LDA run on Ta2Co (I4/mcm, tetragonal) finished: density of states within about 0.4 eV of the Fermi energy = 0.935 states/eV per atom
optB88-vdW run on MoAl5 (P6322, hexagonal), Al-site Pd (Pd_Al) (site 3 of 3), 1/40 substitution finished: density of states within about 0.4 eV of the Fermi energy = 0.257 states/eV per atom
HSE06 run on CaRh6As4 (P-6m2, hexagonal), As-site Zn (Zn_As) (9-fold site), 1/12 substitution finished: density of states within about 0.4 eV of the Fermi energy = 0.351 states/eV per atom
PBEsol run on Pd5AuIn3 (P63/mcm, hexagonal), neutral Au vacancy (V_Au), supercell of 36 atoms finished: density of states within about 0.4 eV of the Fermi energy = 0.360 states/eV per atom
BEEF-vdW run on Mg3Cu8In (P3m1) finished: density of states within about 0.4 eV of the Fermi energy = 0.356 states/eV per atom
HISS run on CaLaInSn (F-43m, cubic), neutral native Sn interstitial (Sn_i), supercell of 32 atoms finished: density of states within about 0.4 eV of the Fermi energy = 0.481 states/eV per atom
PBEsol run on BaIn2Sb (P4mm, tetragonal), In-site Ge (Ge_In), 1/16 substitution finished: density of states within about 0.4 eV of the Fermi energy = 0.337 states/eV per atom
HSE06 run on MgLaNi2Si2 (P-3m1), neutral Mg-on-La antisite, 24-atom cell finished: density of states within about 0.4 eV of the Fermi energy = 0.415 states/eV per atom
HSE06 run on Mo2Ru3Ni3 (P-6m2, hexagonal) finished: density of states within about 0.4 eV of the Fermi energy = 0.531 states/eV per atom
r2SCAN run on ordered BaCu2Sn0.5Ge1.5 (P-4m2, tetragonal) finished: density of states within about 0.4 eV of the Fermi energy = 0.478 states/eV per atom
OFR2 run on BaYB12 (Fm-3m, cubic), Ba-site K (K_Ba), 1/4 substitution finished: density of states within about 0.4 eV of the Fermi energy = 0.066 states/eV per atom
r2SCAN run on MgLa2InN (P4/mmm, tetragonal) finished: density of states within about 0.4 eV of the Fermi energy = 0.351 states/eV per atom
PBEsol run on Nb3Co8Pt (P3m1, trigonal) (remark: not the ground state) finished: density of states within about 0.4 eV of the Fermi energy = 1.317 states/eV per atom, degree of spin polarisation around E_F = -7.27 %, maximum site-projected spin moment = 0.687 μB
mTASK run on Hf2IrAl3 (R-3m, rhombohedral), neutral Al on the Hf site (Al_Hf), supercell of 24 atoms finished: density of states within about 0.4 eV of the Fermi energy = 0.485 states/eV per atom
r2SCAN+SOC run on ThIrSi3 (I4mm, tetragonal), neutral Si on the Ir site (Si_Ir), supercell of 25 atoms finished: density of states within about 0.4 eV of the Fermi energy = 0.406 states/eV per atom
r2SCAN run on CaAg5F8 (I-4), Cu substituting for Ag (4-fold site), 1 in 10 finished: density of states within about 0.4 eV of the Fermi energy = 0.239 states/eV per atom, degree of spin polarisation around E_F = 0.47 %, total magnetic moment per cell = 0.999 μB, maximum site-projected spin moment = 0.719 μB